{"formula": "gaseous FeCp(SiH3)(CO)2", "case": "name: dicarbonyl(cyclopentadienyl)(silyl)iron", "xc": "ωB97M-V without VV10//ωB97X-D3(BJ)", "remark": "not checked against measurements", "isotropic static electronic polarizability [Å³]": 19.8}